First-principles data

Task: estimate the HSE06+BSE result for RbNCO in R3m.
Answer: binding energy of the lowest direct exciton 2.313 eV, energy of the lowest bright exciton 3.563 eV and refractive index at 589 nm with excitons 1.549

In experiments on NaAlO2 (Pna21), the refractive index is 1.566 (at 589 nm).
Task: estimate the HSE06+BSE result for alpha-NaAlO2 in R-3m.
Answer: binding energy of the lowest direct exciton 0.704 eV, energy of the lowest bright exciton 6.224 eV and refractive index at 589 nm with excitons 1.733

Task: estimate the HSE06+BSE result for HfSiO4 in I41/amd (+3% biaxial strain in the (001) plane, other dimensions held).
Answer: binding energy of the lowest direct exciton 1.073 eV, energy of the lowest bright exciton 6.064 eV and refractive index at 589 nm with excitons 2.023

Task: estimate the G0W0+BSE result for GeH3Cl in Cmc21 (at 6 GPa).
Answer: binding energy of the lowest direct exciton 0.605 eV, energy of the lowest bright exciton 6.734 eV and refractive index at 589 nm with excitons 1.971

Experimentally, unstrained BN (3-coordinated, P63/mmc) has a refractive index of 1.952 (at 589 nm, mean over crystal directions). Experimentally, unstrained BN (hexagonal, P63/mmc) has an exciton binding energy of 130 meV.
Q: What does G0W0+BSE give for h-BN in P63/mmc (+2.4% shear strain between [11-20] and [0001])?
A: The binding energy of the lowest direct exciton is 0.778 eV, the energy of the lowest bright exciton is 5.719 eV and the refractive index at 589 nm with excitons is 2.103.

Q: What does HSE06+BSE give for ordered Sc0.125Al0.875N in P3m1?
A: The binding energy of the lowest direct exciton is 0.448 eV, the energy of the lowest bright exciton is 3.817 eV and the refractive index at 589 nm with excitons is 2.252.

Task: estimate the HSE06+BSE result for the strontium mercury fluoride SrHgF4 in P4/mmm (on the lattice of CaHgF4).
Answer: binding energy of the lowest direct exciton 1.366 eV, reflectance at 589 nm 6.709 % and refractive index at 589 nm 1.699

Measurements on SrTiO3 (cubic perovskite, Pm-3m) find a refractive index of 2.38 (at 633 nm, 298 K).
Q: What does HSE06+BSE give for the strontium titanium oxide SrTiO3 in P21/m?
A: The binding energy of the lowest direct exciton is 1.849 eV, the energy of the lowest bright exciton is 4.318 eV and the refractive index at 589 nm with excitons is 1.948.

Task: estimate the HSE06+BSE result for the potassium lanthanum bromide K3LaBr6 in C2/m (remark: doubtful).
Answer: binding energy of the lowest direct exciton 1.889 eV, energy of the lowest bright exciton 3.975 eV and refractive index at 589 nm with excitons 1.839

Task: estimate the HSE06+BSE result for double perovskite Ba2ScNbO6 in Fm-3m.
Answer: binding energy of the lowest direct exciton 0.655 eV and refractive index at 589 nm with excitons 2.257

Task: estimate the HSE06+BSE result for the sodium gold oxide NaAuO2 in Cmcm.
Answer: binding energy of the lowest direct exciton 1.658 eV

Q: What does HSE06+BSE give for LaHBrI in R3m (at 2 GPa) (remark: doubtful)?
A: The binding energy of the lowest direct exciton is 0.386 eV and the refractive index at 589 nm with excitons is 2.414.